formula, symmetry, system, functional, remark, result, measured
Ba5Ca, P4/mmm, -, TM, -, mean density of states in a window of roughly ±0.4 eV centred on E_F 1.569 states/eV per atom, -
PdTaF6, C2/m, "sheet, 1 layer", r2SCAN, -, electron work function 6.1 eV, -
Nb2AlSb3, P-4m2, -, HSE06, -, mean density of states in a window of roughly ±0.4 eV centred on E_F 0.180 states/eV per atom, -
FeCo4, P-3m1, "(10-11) facet, 8.5 Å thick", HSE06, -, net magnetic moment μ 2.1 μB per atom, -
La2CuIn7, P4mm, "neutral point defect V_In (site 2 of 5), 30 atoms per supercell, pure elements as reference", PET-MAD-S 1.6 (machine-learned potential), -, defect formation energy -0.2 eV, -
LaPdGa2Si, Imm2, -, r2SCAN, -, mean density of states in a window of roughly ±0.2 eV centred on E_F 0.242 states/eV per atom, -
Sc4CSn2, I4/mmm, "(001) surface, 7.4 Å film", PBEsol, -, surface energy per unit area 0.7 J m-2, -
Ca2LaNbO6, Pc, "point defect Mo_Nb, on 1 of 4 sublattice sites", r2SCAN, -, "lattice parameter a 5.647 angstrom; b-axis length 5.894 angstrom; cell length c 9.933 angstrom; ⟨d_NN⟩ (dopant site, 6-fold coordination) 1.982 angstrom; ΔV_atom/V_atom -0.379 %", -
Co3GaAl3, R-3m, "point defect In_Ga, on 1 of 4 sublattice sites", PET-OMat-S (machine-learned potential), -, ΔE_sub 1.0 eV, -
YAlSi2, P-3m1, "(10-11) facet, 16.9 Å thick", vdW-DF2, doubtful: it includes the strain energy of another functional's geometry, surface energy per unit area 1.0 J m-2, -
Sc6ReO12, R-3, -, vdW-DF-cx, -, net magnetic moment μ 0.1 μB per atom, -
delafossite copper gallium oxide, -, -, r2SCAN, -, lattice parameter a 2.966 angstrom; cell length c 17.15 angstrom; D_calc 6.302 g/cm³; mean NN distance 1.884 angstrom; smallest interatomic separation 1.850 angstrom, "a = 2.98 Å (delafossite), density = 6.034 g/cm³ (X-ray)"